Compound, Symmetry, Case, Theory, Remark, Result
SrAg₂, Imma, "strontium-site lanthanum, 12.5% La substitution", DFT-r2SCAN, -, density of states N(E) averaged over approximately E_F ± 0.4 eV 0.435 states/eV per atom
Sn₃Ge₂Pb, Imm2, -, DFT-PBEsol, -, density of states N(E) averaged over approximately E_F ± 0.2 eV 0.121 states/eV per atom
GeC₃O₈, C2, "oxygen-site nitrogen (site 4 of 4), 6.25% N substitution", mBJ, -, net spin magnetisation per cell 1 Bohr magnetons; maximum local spin moment 0.671 Bohr magnetons
PdAu₂In₃, Cmmm, "palladium-site platinum, sublattice concentration 1/6", DFT-PBEsol, -, substitution energy 0.3 eV
β-FeB, Pnma, "(001) surface, 4.0 Å thin film", DFT-PBEsol, doubtful: it includes the strain energy of another functional's geometry, specific surface energy 3.6 J m-2
TiCrBr3Cl3, -, sheet, DFT-PBE, -, maximum local spin moment 2.902 Bohr magnetons
ordered Mg₀.₃₇₅Zn₀.₆₂₅Te, Cm, -, r2SCAN+D3(BJ)-ATM, -, ΔH_mix relative to MgTe (P63mc) and ZnTe (P63mc) 16.87 meV per atom
GeSi₃C₃Sn, P3m1, "germanium-site gallium, sublattice concentration 1/4", DFT (LDA), doubtful: it includes the strain energy of another functional's geometry, substitution energy -0.3 eV